Calculated properties

Within r2SCAN with HSE06 band edges, a Mg antisite on the Ru site in RuMg₂LiH₇ (P6₃/mmc) is found to have a ZPL (e⁻ capture at q = +1) of 2.28 eV, a relaxation energy for electron capture in charge state +1 of 1.54 eV, a mean phonon energy Eph for capture of an electron by the +1 charge state of 103 meV and a classical nonradiative multiphonon (NMP) barrier for electron capture in charge state +1 of 0.09 eV.
Within r2SCAN with HSE06 band edges, interstitial O in TiSn7O16 (Immm) (remark: further charges may be stable) is found to have a zero-phonon line for hole capture in charge state -2 of 2.78 eV, a relaxation energy E_rel (hole capture, initial charge -2) of 1.52 eV, a mean phonon energy Eph for capture of a hole by the -2 charge state of 40 meV, a lower-bound estimate of the Huang–Rhys parameter S for hole trapping in charge state -2 of 37.6, a classical hole capture barrier from the configuration coordinate diagram (initial charge -2) of 0.26 eV and a vertical emission energy for radiative hole capture by the -2 state of 1.26 eV.
Within r2SCAN with HSE06 band edges, Fe on Zr's site in PbZrO3 (Pbam) is found to have a zero-phonon line for hole capture in charge state -2 of 2.79 eV, a relaxation energy E_rel (hole capture, initial charge -2) of 0.87 eV, a mean phonon energy Eph for capture of a hole by the -2 charge state of 63 meV, a classical hole capture barrier from the configuration coordinate diagram (initial charge -2) of 1.05 eV, a vertical emission energy for radiative hole capture by the -2 state of 1.92 eV and a 300 K emission peak width (FWHM) for capture of a VBM hole by the -2 charge state of 0.60 eV.
Within r2SCAN with HSE06 band edges, Mg on Sc's site in Sr6ScAl(BO3)6 (R-3) (remark: further charges may be stable) is found to have a ZPL (e⁻ capture at q = 0) of 5.35 eV, a relaxation energy for electron capture in charge state 0 of 1.33 eV, a mean phonon energy Eph for capture of an electron by the 0 charge state of 82 meV, a Huang–Rhys factor S (lower bound, electron capture, q = 0) of 16.2, a classical nonradiative multiphonon (NMP) barrier for electron capture in charge state 0 of 3.03 eV and a PL peak position for radiative electron capture by the 0 charge state of 4.02 eV.